Calculated properties

Task: estimate the rev-vdW-DF2 result for SiH4* dissociation to SiH3* + H* on (CH3)3CN/Mo(110) with 2.9 (CH3)3CN species/nm² (1.75 nm² cell) (remark: this method missed its lab check on clean surfaces' barriers; an adsorbed state may be short-lived).
Answer: reverse activation barrier from the separately adsorbed products 0.59 eV